First-principles data

With HSE06 ΔSCF on r2SCAN geometries, we obtain for an O atom (neighbours Ga at 1.82 Å (which has 4 O), Zn at 1.99 Å (4 O), In at 2.10 Å (5 O); 2.57 Å from the defect) at an O vacancy (charge +2; the missing O was bonded to 2 In and 1 Ga; nearest metals In at 1.4 Å, In at 2.5 Å, Zn at 2.9 Å, Ga at 3.0 Å and Zn at 3.3 Å) in amorphous mixed oxide of indium, gallium and zinc in the atomic proportions 5:1:3 (remark: not checked against measurements; a learned potential made the glass; includes a lasting rearrangement of the glass; without the cell's charged background, about 0.2 eV higher per unit of positive charge) an oxygen 1s core-level binding energy minus its mean value in the film without defects of 0.18 eV.
Calculations on an O atom (bonded to 3 La at 2.25 to 2.35 Å; 3.8 Å from the defect's centre; 6.1 Å into the amorphous La2O3 from the interface) at an O vacancy (charge 0; 3.5 Å into the amorphous La2O3 from the interface) in a stack of amorphous La2O3 on amorphous HfO2 with r2SCAN ΔSCF on HSE06 geometries (remark: atoms' shifts narrowly missed their lab check; one small model of the interface; includes a wider rearrangement of the stack; atoms move off their sites; the atoms were relaxed in a higher electronic state) yield a ΔBE(O 1s) vs. the interior mean of defect-free amorphous La2O3 of -0.12 eV.
Calculations on an O atom (in C11H10Co2O5; bonded to C; one of 5 alike) of the adsorbed product of the step CCTBA → CO* + C11H10Co2O5* (CCTBA dissociates at its Co-C bond) on clean Al(111) (coverage 0.91 per nm²) with PBEsol ΔSCF on r2SCAN+rVV10 geometries (remark: not checked against measurements; the product may have lower forms) yield a ΔEB(O 1s) + Φ(adsorbate-free surface), relative to gaseous Co2(CO)6(HC≡CtBu), O bonded to C of -2.49 eV.
With PBEsol ΔSCF on HSE06 geometries, we obtain for an O atom (bonded to 3 Hf at 2.04 to 2.31 Å; 5.0 Å from the defect's centre; 4.2 Å into the amorphous HfO2 from the interface) at an O vacancy (charge 0; 0.4 Å into the amorphous HfO2 from the interface) in a stack of amorphous HfO2 on amorphous In3GaZn2O8 (remark: atoms' shifts narrowly missed their lab check; one small model of the interface) a ΔBE(O 1s) vs. the interior mean of defect-free amorphous HfO2 of -0.18 eV, an initial-state term of the O 1s XPS chemical shift, measured from the mean peak position within the amorphous HfO2 layer of the model without the defect of -0.13 eV and an O 1s final-state shift, referenced to the mean peak position in the interior of the pristine amorphous HfO2 of -0.05 eV.
Calculations on an O atom (neighbours In at 2.12 Å (which has 5 O), In at 2.13 Å (5 O), Ga at 2.20 Å (5 O), In at 2.38 Å (6 O); 2.22 Å from the defect) at an O vacancy (charge +2; the missing O was bonded to 4 In; nearest metals In at 2.2 Å, In at 2.3 Å, In at 2.3 Å, In at 2.5 Å and In at 3.6 Å) in amorphous In-Ga-O with In:Ga = 2:1 with r2SCAN ΔSCF (remark: not checked against measurements; a learned potential made the glass; without the cell's charged background, about 0.2 eV higher per unit of positive charge) yield an oxygen 1s core-level binding energy minus its mean value in the film without defects of 0.14 eV.
With HSE06 ΔSCF on r2SCAN geometries, we obtain for an O atom (neighbours Ga at 1.80 Å (which has 4 O), Zn at 1.93 Å (4 O), Zn at 1.93 Å (4 O); 3.3 Å from the defect) at an O vacancy holding one H (charge -1; as H on metal; the missing O was bonded to 2 Ga and 1 Zn; nearest metals Ga at 1.9 Å, Zn at 2.1 Å, Ga at 2.6 Å, Zn at 3.0 Å and Zn at 3.1 Å) in amorphous Ga-Zn-O with Ga:Zn = 1:1 (remark: not checked against measurements; a learned potential made the glass; metals trap two of the electrons; without the cell's charged background, about 0.2 eV higher per unit of positive charge) an oxygen 1s core-level binding energy minus its mean value in the film without defects of -0.32 eV.
With PBEsol ΔSCF on r2SCAN geometries, we obtain for Tc_Ti in antiferrodistortive O3SrTi (charge +3, atom: O with 1 Tc at 1.86 Å, 1 Ti at 2.16 Å and 4 Sr at 2.75 to 2.90 Å, 1.9 Å from the defect) (remark: such values missed their lab check; less sure, as charge may have moved towards the hole) an oxygen 1s core-electron binding energy minus its value at the same site in the defect-free lattice of 0.60 eV and an O 1s core-level binding energy shift relative to the average over O sites in the perfect crystal of 0.61 eV.
Calculations on an O atom (neighbours Ga at 1.82 Å (which has 3 O), Ga at 1.87 Å (4 O), In at 2.38 Å (5 O); 2.36 Å from the defect) at an O vacancy holding one H (charge +1; as H on metal; the missing O was bonded to 1 In and 2 Ga; nearest metals Ga at 1.9 Å, In at 2.1 Å, Ga at 2.4 Å, Zn at 2.8 Å and In at 3.6 Å) in amorphous mixed oxide of indium, gallium and zinc in the atomic proportions 1:2:1 with r2SCAN ΔSCF (remark: not checked against measurements; a learned potential made the glass; without the cell's charged background, about 0.2 eV higher per unit of positive charge) yield an oxygen 1s core-level binding energy minus its mean value in the film without defects of 0.75 eV.
With r2SCAN ΔSCF on r2SCAN+rVV10 geometries, we obtain for a surface O atom (bonded to O and 3 La; 1.5 Å below the adsorbate-free surface's top heavy atom) beside reacted XeF2 (split into Xe (on La) and 2 × F (on La)) on bare hexagonal La2O3(0001) (coverage 0.83 per nm²) (remark: its lab check passed, but had no case like this; the substrate's O line converged slowly; other products may be lower; a little less sure, as it converged slowly) an O 1s relative binding energy (substrate line set to zero) of 2.97 eV and an O 1s final-state shift vs. the substrate line of 0.42 eV.
Calculations on an O atom (in C5H7O2; bonded to C, and to Si of the surface; one of 2 alike) of reacted acetylacetone (enol) (split into C5H7O2 (on C and Si) and H (on C)) on 4H-SiC (11-20), clean (coverage 0.93 per nm²) with r2SCAN ΔSCF on r2SCAN+rVV10 geometries (remark: not checked against measurements; other products may be lower) yield an O 1s binding energy minus that of O bonded to C in gaseous acetylacetone of -0.45 eV, an initial-state part of the O 1s shift (relative to O bonded to C in gaseous Hacac) of 0.90 eV and a screening contribution to the O 1s CLS vs. O bonded to C in gas-phase acacH of -1.35 eV.
Calculations on an O atom (bonded to 2 Si at 1.56 to 1.65 Å with an angle of 172°; 4.4 Å from the defect's centre; 4.6 Å into the amorphous SiO2 from the interface) at an O vacancy (charge -2; 2.0 Å into the amorphous SiO2 from the interface) in a stack of SiO2 on 4H-SiC(11-20) with HSE06 ΔSCF (remark: atoms' shifts narrowly missed their lab check; one small model of the interface; its carriers may lie in a trap of the stack's own; the defect has rebonded away from its first site; not converged with the cell's size) yield a ΔBE(O 1s) vs. the interior mean of defect-free amorphous SiO2 of -2.04 eV.
Calculations on the (P_Si–Al_Si) defect complex in N2OSi2 [Cmc21] (charge 0, atom: O with 1 P at 1.52 Å and 1 Al at 1.77 Å, 1.5 Å from the defect) with r2SCAN ΔSCF (remark: such values missed their lab check) yield an O 1s XPS chemical shift relative to the defect-free host of 0.37 eV, an initial-state component of the oxygen 1s XPS chemical shift, referenced to the defect-free host of 0.38 eV and a ΔEB(O 1s) due to final-state effects (vs. the pristine host) of -0.01 eV.
Calculations on an O atom (neighbours Zn at 1.92 Å (which has 4 O), In at 2.07 Å (4 O), In at 2.12 Å (4 O); 1.87 Å from the defect) at an O vacancy (charge +2; the missing O was bonded to 1 In, 1 Ga and 1 Zn; nearest metals Zn at 1.8 Å, In at 2.3 Å, Ga at 2.5 Å, Ga at 3.5 Å and In at 4.0 Å) in low-density amorphous structure of InGaZnO4 at 5.24 grams per cubic centimetre with r2SCAN ΔSCF (remark: not checked against measurements; a learned potential made the glass; includes a lasting rearrangement of the glass; without the cell's charged background, about 0.2 eV higher per unit of positive charge) yield an oxygen 1s core-level binding energy minus its mean value in the film without defects of 0.27 eV.
Calculations on an O atom (bonded to 4 Al at 1.89 to 2.03 Å; 2.3 Å from the defect's centre; 3.1 Å into the amorphous Al2O3 from the interface at the N face (000-1) of Al0.25Ga0.75N) at an O vacancy (charge +2; 1.7 Å into the amorphous Al2O3 from the interface at the N face (000-1) of Al0.25Ga0.75N) in a stack of Al2O3/Al0.25Ga0.75N(0001) with HSE06 ΔSCF (remark: atoms' shifts narrowly missed their lab check; one small model of the interface; the glass has partly ordered; includes a wider rearrangement of the stack) yield a ΔBE(O 1s) vs. the interior mean of defect-free amorphous Al2O3 of 2.47 eV.
With r2SCAN ΔSCF on HSE06 geometries, we obtain for an O atom (bonded to 1 H at 0.97 Å, 1 Zn at 2.12 Å and 2 In at 2.16 to 2.26 Å; bonded to the added H; 2.1 Å into the amorphous InGaZnO4 from the interface) at a Ga vacancy with added 2 H (charge +1; 2.1 Å into the amorphous InGaZnO4 from the interface) in a stack of a-SiO2 on a-InGaZnO4 (remark: atoms' shifts narrowly missed their lab check; one small model of the interface; includes a wider rearrangement of the stack; an unsure alignment; atoms move off their sites) an O 1s core-level shift relative to the same atom in the defect-free structure of 1.81 eV.
Calculations on an O atom (bonded to 1 Zn at 1.94 Å, 1 Ga at 1.99 Å and 1 In at 2.19 Å; 3.1 Å from the defect's centre; 2.7 Å into the amorphous In3GaZn2O8 from the interface) at an O vacancy with added N (charge -1; 0.1 Å into the amorphous In3GaZn2O8 from the interface) in a stack of amorphous Al2O3 on amorphous In3GaZn2O8 with r2SCAN ΔSCF on HSE06 geometries (remark: atoms' shifts narrowly missed their lab check; one small model of the interface) yield a ΔBE(O 1s) vs. the interior mean of defect-free amorphous In3GaZn2O8 of -0.21 eV.
Calculations on an O atom (in Cl4MoO; bonded to Mo, and to Ta of the surface) of reacted MoOCl4 (split into Cl4Mo (on N and Ta) and O (on Ta)) on distorted cubic TaN(100) without adsorbates (coverage 0.65 per nm²) with r2SCAN ΔSCF on r2SCAN+rVV10 geometries (remark: not checked against measurements; the thin slab distorts; the surface is metastable, as it has a lower form; the slab is probably too thin, so it may be 0.4 eV off; other products may be lower) yield a ΔBE(O 1s) vs. O bonded to Mo in MoOCl4(g) (adsorbate-free surface work function Φ added) of -5.58 eV, an O 1s BE shift, initial-state part (adsorbate-free surface WF added, reference: O bonded to Mo in gas-phase MoOCl4) of -3.42 eV and an O 1s BE shift due to final-state effects, referenced to O bound to Mo in MoOCl4 vapor (WF of the adsorbate-free surface added to the BE) of -2.16 eV.
Calculations on an O atom (in CH3O; bonded to C, and to Ga of the surface; accepting an H bond from O) of the adsorbed product of the step OH* + MeOH → OMe* + H2O on hydroxylated β-Ga2O3(010) surface with 5.8 terminal and 5.8 bridging OH groups per nm² (coverage 0.73 per nm²) with r2SCAN ΔSCF on r2SCAN+rVV10 geometries (remark: not checked against measurements; the product may have lower forms) yield an O 1s XPS chemical shift referenced to gaseous methanol (O bonded to H and C) of -2.90 eV, an initial-state part of the O 1s shift (relative to O bonded to H and C in gaseous MeOH) of -0.31 eV and a final-state (screening) part of the O 1s shift (relative to O bonded to H and C in gaseous MeOH) of -2.59 eV.
Calculations on an O atom (bonded to H and C; accepting an H bond from O, donating an H bond to O) of intact adsorbed hexafluoroacetylacetone (enol) on hydroxylated m-HfO2(-111) surface with terminal OH, bridging OH and H2O coverages of 2.3, 2.3 and 2.3 nm⁻² (coverage 0.76 per nm²) with r2SCAN ΔSCF on r2SCAN+rVV10 geometries (remark: not checked against measurements; at best metastable, as a reacted form is lower; a bond of the surface opens) yield a ΔBE of O 1s with respect to O bonded to H and C in isolated gas-phase hexafluoroacetylacetone of -2.84 eV, an initial-state part of the O 1s shift (relative to O bonded to H and C in gaseous Hhfac) of -1.76 eV and a final-state (screening) part of the O 1s shift (relative to O bonded to H and C in gaseous Hhfac) of -1.08 eV.
With HSE06 ΔSCF on r2SCAN+rVV10 geometries, we obtain for an O atom (bonded to C and Ga; accepting 2 H bonds from O) of intact adsorbed GaMe2(OiPr) on silanol-terminated SiO2 (α-cristobalite, (101) face) with 4.9 single ≡Si–OH sites per nm² (coverage 0.61 per nm²) (remark: not checked against measurements) a core-level O 1s binding-energy shift (relative to O bonded to C and Ga in gaseous GaMe2(OiPr)) of 0.39 eV.
Calculations on an O atom (neighbours Ga at 1.86 Å (which has 4 O), Ga at 1.92 Å (3 O), In at 2.11 Å (6 O); 3.03 Å from the defect) at an O vacancy with one H 2.7 Å away (charge -1; as H on metal; the missing O was bonded to 1 In, 1 Ga and 1 Zn; the metals nearest to the vacant site are Ga at 1.6 Å, Zn at 1.7 Å, In at 2.3 Å, Zn at 3.2 Å and Zn at 3.7 Å) in amorphous mixed oxide of indium, gallium and zinc in the atomic proportions 5:1:6 with HSE06 ΔSCF on r2SCAN geometries (remark: not checked against measurements; a learned potential made the glass; it may ionize in a larger cell; metals trap two of the electrons, and in HSE06 such forms are almost never as stable as charge +1; without the cell's charged background, about 0.2 eV higher per unit of positive charge) yield an oxygen 1s core-level binding energy minus its mean value in the film without defects of 0.24 eV.
Calculations on an O atom (in OH; bonded to H, and to In of the surface) of the adsorbed product of the step H2O → OH* + H* (H2O dissociates at a bond to H) on bare InP(110) (coverage 0.68 per nm²) with r2SCAN ΔSCF on r2SCAN+rVV10 geometries (remark: not checked against measurements; the product may have lower forms) yield an O 1s core-level shift with respect to O bound to 2 H atoms in gaseous H2O of -5.29 eV, an O 1s initial-state shift vs. O bound to 2 H in H2O(g) of -1.31 eV and a final-state term of ΔBE(O 1s) vs. gas-phase H2O (reference O bonded to 2 H) of -3.98 eV.
With PBEsol ΔSCF on r2SCAN+rVV10 geometries, we obtain for an O atom (bonded to C; O-C 1.15 Å; one of 2 alike) of intact adsorbed dicobalt hexacarbonyl tert-butylacetylene on clean Rh(111) (coverage 1.01 per nm²) (remark: not checked against measurements; partly dissociated, with a bond stretched by over 18%; at best metastable, as a reacted form is lower; a charge-transfer final state, so the main line may lie higher) a ΔEB(O 1s) + Φ(adsorbate-free surface), relative to gaseous Co2(CO)6(HC≡CtBu), O bonded to C of -2.11 eV.
Calculations on an O atom (bonded to C and Ru, and to Ru of the surface; O-C 1.29 Å, O-Ru 2.12 Å, O-surface Ru 2.30 Å; one of 2 alike) of intact adsorbed Ru(acac)3 on clean Ru(0001) (coverage 0.63 per nm²) with PBEsol ΔSCF on r2SCAN+rVV10 geometries (remark: not checked against measurements; partly dissociated, with a bond stretched by over 18%) yield a shift in O 1s core ionisation energy (binding energy plus adsorbate-free surface work function) relative to oxygen attached to 2 H in H2O gas of -2.63 eV.
With r2SCAN ΔSCF on HSE06 geometries, we obtain for an O atom (bonded to 2 Ge at 1.72 to 1.79 Å with an angle of 138°; 3.4 Å from the defect's centre; 0.5 Å into the amorphous GeO2 from the interface) at a Ge dangling bond (backed by three Ge) (charge -1; 0.5 Å into the Ge from the interface) in a stack of GeO2-covered Ge(111) (remark: atoms' shifts narrowly missed their lab check; one small model of the interface) a ΔBE(O 1s) vs. the interior mean of defect-free amorphous GeO2 of -1.23 eV.
Calculations on an O atom (in ClMoO2; bonded to Mo) of reacted MoO2Cl2 (split into ClMoO2 (on O and Ti) and Cl (on Ti)) on bare rutile TiO2(110) (coverage 0.87 per nm²) with HSE06 ΔSCF on r2SCAN+rVV10 geometries (remark: not checked against measurements; other products may be lower) yield an O 1s core-level shift (CLS) from the line of O bound to Mo in gas-phase MoO2Cl2 of -1.15 eV.
Calculations on an O atom (neighbours Ga at 1.86 Å (which has 4 O), In at 2.19 Å (5 O), In at 2.21 Å (6 O), In at 2.45 Å (6 O); 2.72 Å from the defect) at interstitial H (charge -1; as H on metal; nearest metals In at 1.8 Å, In at 2.1 Å, In at 3.1 Å, Ga at 3.3 Å and Ga at 3.3 Å) in amorphous In-Ga-O with In:Ga = 1:1 with r2SCAN ΔSCF (remark: not checked against measurements; a learned potential made the glass; usually not the lowest form at this charge; includes a lasting rearrangement of the glass; without the cell's charged background, about 0.2 eV higher per unit of positive charge) yield an oxygen 1s core-level binding energy minus its mean value in the film without defects of -0.04 eV.
With PBEsol ΔSCF on HSE06 geometries, we obtain for an O atom (bonded to 1 Si at 1.64 Å and 2 Hf at 2.14 to 2.20 Å; 2.4 Å from the defect's centre; 0.6 Å into the amorphous SiO2 from the SiO2/HfO2 interface nearest the channel's upper face) at an O vacancy (charge 0; 1.5 Å into the amorphous HfO2 from the SiO2/HfO2 interface nearest the channel's upper face) in a stack of HfO2/SiO2 on Si(110) (remark: atoms' shifts narrowly missed their lab check; one small model of the interface) an O 1s core-level shift relative to the same atom in the defect-free structure of 0.31 eV, an O 1s binding-energy shift excluding final-state screening, vs. the same atom with no defect of 0.41 eV and a core-hole screening contribution to the O 1s shift with respect to the same atom in the absence of the defect of -0.10 eV.
With HSE06 ΔSCF on r2SCAN geometries, we obtain for an O atom (of a hydroxyl; neighbours Ga at 1.84 Å (which has 4 O), Ga at 1.89 Å (5 O); H at 1.027 Å; 1.03 Å from the defect) at interstitial H (charge +1; as a hydroxyl; nearest metals Ga at 2.3 Å, Ga at 2.5 Å, In at 2.8 Å, Ga at 2.8 Å and In at 3.3 Å) in amorphous In-Ga oxide (In:Ga = 1:5) (remark: a learned potential made the glass; includes a lasting rearrangement of the glass; without the cell's charged background, about 0.2 eV higher per unit of positive charge) an oxygen 1s core-level binding energy minus its mean value in the film without defects of 1.06 eV.
Calculations on an O atom (neighbours Ga at 1.85 Å (which has 4 O), Ga at 1.87 Å (4 O), Ga at 1.91 Å (5 O); 2.41 Å from the defect) at an O vacancy (charge +2; the missing O was bonded to 1 In and 3 Ga; nearest metals Ga at 2.1 Å, Ga at 2.2 Å, Ga at 2.3 Å, In at 2.5 Å and Ga at 3.1 Å) in amorphous mixed oxide of indium, gallium and zinc in the atomic proportions 1:4:1 with r2SCAN ΔSCF (remark: not checked against measurements; a learned potential made the glass; includes a lasting rearrangement of the glass; without the cell's charged background, about 0.2 eV higher per unit of positive charge) yield an oxygen 1s core-level binding energy minus its mean value in the film without defects of 0.70 eV.
Calculations on an O atom (neighbours Ga at 1.88 Å (which has 4 O), Ga at 1.91 Å (4 O), Zn at 1.93 Å (3 O); 2.98 Å from the defect) at an O vacancy (charge +2; the missing O was bonded to 2 Ga and 1 Zn; nearest metals Zn at 2.6 Å, Zn at 3.0 Å, Ga at 3.1 Å, Ga at 3.2 Å and Ga at 3.6 Å) in amorphous Ga-Zn-O with Ga:Zn = 2:1 with r2SCAN ΔSCF (remark: not checked against measurements; a learned potential made the glass; without the cell's charged background, about 0.2 eV higher per unit of positive charge) yield an oxygen 1s core-level binding energy minus its mean value in the film without defects of 0.86 eV.
Calculations on an O atom (bonded to 3 Al at 1.80 to 1.81 Å; 2.7 Å from the defect's centre; 0.5 Å into the amorphous Al2O3 from the interface) at interstitial H (charge -1; 1.4 Å into the amorphous SiO2 from the interface) in a stack of a-Al2O3 on a-SiO2 with PBEsol ΔSCF on HSE06 geometries (remark: atoms' shifts narrowly missed their lab check; one small model of the interface) yield a ΔBE(O 1s) vs. the interior mean of defect-free amorphous Al2O3 of -0.01 eV, an initial-state term of the O 1s XPS chemical shift, measured from the mean peak position within the amorphous Al2O3 layer of the model without the defect of -0.13 eV and an O 1s final-state shift, referenced to the mean peak position in the interior of the pristine amorphous Al2O3 of 0.12 eV.